Computed values

monoclinic Tm2HoCs3Se6 (space group C2/m) was studied in r2SCAN+rVV10 shifted to the HSE06 gap (remark: 4f levels left out), where its E_onset (direct absorption, α = 1/μm) equals 3.39 eV, its calculated absorption onset relative to the band gap equals 0.82 eV, its E_onset (direct absorption, α = 10/μm) equals 3.48 eV, its linear absorption coefficient (direct transitions, 589 nm) equals 0.00 per μm and its ideal PCE at 0.5 μm absorber thickness (direct transitions only) equals 1.3 %.

monoclinic BaCuSe2O6 (space group P21/c) was studied in r2SCAN shifted to the HSE06 gap, where its E_onset (direct absorption, α = 1/μm) equals 4.26 eV, its calculated absorption onset relative to the band gap equals 0.76 eV, its E_onset (direct absorption, α = 10/μm) equals 4.50 eV, its linear absorption coefficient (direct transitions, 589 nm) equals 0.00 per μm and its ideal PCE at 0.5 μm absorber thickness (direct transitions only) equals 0.0 %.

Within r2SCAN shifted to the HSE06 gap, orthorhombic Ta2K2O3F6 (space group Pnma) is found to have an E_onset (direct absorption, α = 1/μm) of 5.62 eV, a calculated absorption onset relative to the band gap of 0.00 eV, an E_onset (direct absorption, α = 10/μm) of 5.62 eV, a linear absorption coefficient (direct transitions, 589 nm) of 0.00 per μm and an ideal PCE at 0.5 μm absorber thickness (direct transitions only) of 0.0 %.

rhombohedral Sr2CaB2O6 (space group R-3m) was studied in r2SCAN shifted to the HSE06 gap, where its E_onset (direct absorption, α = 1/μm) equals 6.38 eV, its calculated absorption onset relative to the band gap equals 1.16 eV, its E_onset (direct absorption, α = 10/μm) equals 7.48 eV, its linear absorption coefficient (direct transitions, 589 nm) equals 0.00 per μm and its ideal PCE at 0.5 μm absorber thickness (direct transitions only) equals 0.0 %.

Within r2SCAN+U shifted to the HSE06 gap, monoclinic TiFe2O5 (space group C2/c) is found to have an E_onset (direct absorption, α = 1/μm) of 3.47 eV, a calculated absorption onset relative to the band gap of 0.05 eV, an E_onset (direct absorption, α = 10/μm) of 3.76 eV, a linear absorption coefficient (direct transitions, 589 nm) of 0.00 per μm and an ideal PCE at 0.5 μm absorber thickness (direct transitions only) of 1.3 %.

orthorhombic Li2Mg2S3O12 (space group Pbcn) was studied in r2SCAN shifted to the HSE06 gap, where its E_onset (direct absorption, α = 1/μm) equals 9.09 eV, its calculated absorption onset relative to the band gap equals 1.33 eV, its E_onset (direct absorption, α = 10/μm) equals 10.01 eV, its linear absorption coefficient (direct transitions, 589 nm) equals 0.00 per μm and its ideal PCE at 0.5 μm absorber thickness (direct transitions only) equals 0.0 %.

Within r2SCAN shifted to the HSE06 gap, monoclinic TmDyNa2S4 (space group P2/m) (remark: 4f levels left out) is found to have an E_onset (direct absorption, α = 1/μm) of 4.05 eV, a calculated absorption onset relative to the band gap of 0.83 eV, an E_onset (direct absorption, α = 10/μm) of 4.13 eV, a linear absorption coefficient (direct transitions, 589 nm) of 0.00 per μm and an ideal PCE at 0.5 μm absorber thickness (direct transitions only) of 0.1 %.

Na2BeSi2O6 (space group Fdd2) was studied in r2SCAN shifted to the HSE06 gap, where its E_onset (direct absorption, α = 1/μm) equals 7.28 eV, its calculated absorption onset relative to the band gap equals 0.56 eV, its E_onset (direct absorption, α = 10/μm) equals 8.28 eV, its linear absorption coefficient (direct transitions, 589 nm) equals 0.00 per μm and its ideal PCE at 0.5 μm absorber thickness (direct transitions only) equals 0.0 %.

Within r2SCAN+U+rVV10 shifted to the HSE06 gap, monoclinic PaCrCl6 (space group C2/m) is found to have an E_onset (direct absorption, α = 1/μm) of 4.32 eV, a calculated absorption onset relative to the band gap of 1.54 eV, an E_onset (direct absorption, α = 10/μm) of 4.38 eV, a linear absorption coefficient (direct transitions, 589 nm) of 0.00 per μm and an ideal PCE at 0.5 μm absorber thickness (direct transitions only) of 1.6 %.

Within r2SCAN shifted to the HSE06 gap, triclinic ordered Sr0.5Ca0.5AlSiN3 (space group P1) is found to have an E_onset (direct absorption, α = 1/μm) of 5.12 eV, a calculated absorption onset relative to the band gap of 0.48 eV, an E_onset (direct absorption, α = 10/μm) of 5.51 eV, a linear absorption coefficient (direct transitions, 589 nm) of 0.00 per μm and an ideal PCE at 0.5 μm absorber thickness (direct transitions only) of 0.0 %.

monoclinic BiSbF8 (space group P21/m) was studied in r2SCAN+rVV10 shifted to the HSE06 gap, where its E_onset (direct absorption, α = 1/μm) equals 5.62 eV, its calculated absorption onset relative to the band gap equals 0.43 eV, its E_onset (direct absorption, α = 10/μm) equals 6.19 eV, its linear absorption coefficient (direct transitions, 589 nm) equals 0.00 per μm and its ideal PCE at 0.5 μm absorber thickness (direct transitions only) equals 0.0 %.

Within r2SCAN+U shifted to the HSE06 gap, K4CrO4 (space group P-1) is found to have an E_onset (direct absorption, α = 1/μm) of 3.30 eV, a calculated absorption onset relative to the band gap of 0.28 eV, an E_onset (direct absorption, α = 10/μm) of 5.92 eV, a linear absorption coefficient (direct transitions, 589 nm) of 0.00 per μm and an ideal PCE at 0.5 μm absorber thickness (direct transitions only) of 2.2 %.